DFT results

PBE+U run on Na6MnO5 (I4mm) finished: total magnetic moment per atom = 0.2 μB/atom
DFT (PBEsol) run on intermetallic FeCo4 (C2/m), ε_[100] = +1%, uniaxial finished: total magnetic moment per atom = 1.8 μB/atom; vs observed: unstrained Fe0.2Co0.8 (alloy): saturation moment per atom 1.95 μB
LAK run on CrNbCSi (R3m), (0001) plane strained biaxially by +2% finished: total magnetic moment per atom = 0.5 μB/atom
DFT (PBEsol) run on MnCd2ZnO4 (P3m1) finished: total magnetic moment per atom = 0.6 μB/atom
DFT (PBEsol) run on intermetallic EuZn3 (Fm-3m) finished: total magnetic moment per atom = 1.7 μB/atom
PBE+U run on potassium sodium manganese fluoride KNaMnF4 (P4/mmm) finished: total magnetic moment per atom = 0.0 μB/atom
r2SCAN meta-GGA run on potassium sodium nickel fluoride KNaNiF4 (Fmm2), (001) plane strained biaxially by -0.5% finished: total magnetic moment per atom = 0.0 μB/atom
PBE+U run on CuFeSiO4 (Pnma) finished: total magnetic moment per atom = 0.4 μB/atom
DFT (PBEsol) run on manganese sulfide MnS (R-3m), (0001) plane strained biaxially by -1.2% finished: total magnetic moment per atom = 0.0 μB/atom
r2SCAN meta-GGA run on intermetallic Fe3Pt3PdNi5 (Pm), ε_[100] = +1.5%, uniaxial finished: total magnetic moment per atom = 1.3 μB/atom
PBE+U run on copper cadmium iron fluoride CuCdFeF6 (P-31c) finished: total magnetic moment per atom = 0.6 μB/atom
optB86b-vdW run on PdAgCoIn (P3m1) finished: total magnetic moment per atom = 0.3 μB/atom
PBE+U run on magnesium bismuth vanadium oxide Mg2BiVO6 (Cmcm) finished: total magnetic moment per atom = 0.0 μB/atom
r2SCAN meta-GGA run on ScCo3P2 (P6/mmm), +3.6% shear strain between [1-100] and [0001] finished: total magnetic moment per atom = 0.0 μB/atom
DFT (PBEsol) run on NaMn7O7F (P3m1), ε_[0001] = +0.8%, uniaxial (remark: not the ground state) finished: total magnetic moment per atom = 2.2 μB/atom
DFT-LDA run on Sb2CoAlO6 (Pmm2) finished: total magnetic moment per atom = 0.4 μB/atom
DFT (PBEsol) run on intermetallic FeCo2Ni (P4/mmm), ε_biax = +3.6% in the (001) plane, all other strains zero finished: total magnetic moment per atom = 1.6 μB/atom
r2SCAN meta-GGA run on CrCTe (Pmn21) finished: total magnetic moment per atom = 0.7 μB/atom
PBE+U run on KBaVO3 (Cmce) finished: total magnetic moment per atom = 0.0 μB/atom
DFT-LDA run on intermetallic FePtNi (P3m1), (0001) plane strained biaxially by -2% finished: total magnetic moment per atom = 1.2 μB/atom
DFT (PBEsol) run on iron nickel oxide Fe3Ni3O8 (Imm2) (remark: doubtful) finished: total magnetic moment per atom = 0.4 μB/atom
DFT-LDA run on MgCr4Te8 (R-3m) finished: total magnetic moment per atom = 0.8 μB/atom
DFT-LDA run on NiPS3 (C2/m), (001) plane strained biaxially by +1.5% finished: total magnetic moment per atom = 0.0 μB/atom
DFT (PBEsol) run on lead magnesium iron oxide Pb2MgFeO4 (Pmmm) finished: total magnetic moment per atom = 0.4 μB/atom